Simulation summary

Crystal	Symmetry	System	Functional	Result
Ag1 Cd1 Cu1 Se4 Si1	I-4	strontium substituting for silver (SrAg)	HSE06 hybrid DFT	(0/+1) donor level above the valence band 1.36 eV; (0/+1) donor level below the conduction band 0.01 eV
lisiguangite (BiCuPtS3)	-	copper-on-platinum antisite (CuPt)	HSE06 hybrid DFT	(0/+1) donor level above the valence band 0.11 eV; (0/+1) donor level below the conduction band 1.17 eV; (-1/0) acceptor level above the valence band 0.88 eV; (-1/0) acceptor level below the conduction band 0.40 eV